Simulation summary

r2SCAN+rVV10 predicts that OsBi7Sb24S48 [#1] has a bulk modulus of 30 GPa.

r2SCAN gives VFeTe2 [#164] a density of 6.68 g/cm³, an energy above competing phases of 135 meV/atom, a cohesive energy of 3.74 eV/atom and a states at Fermi level of 0.11 per eV per atom.

r2SCAN+rVV10 predicts that BiCaRb [#129] has a bulk modulus of 19 GPa.

r2SCAN gives Y3SiO [#62] a shear modulus of 56 GPa and a Young's modulus of 139 GPa.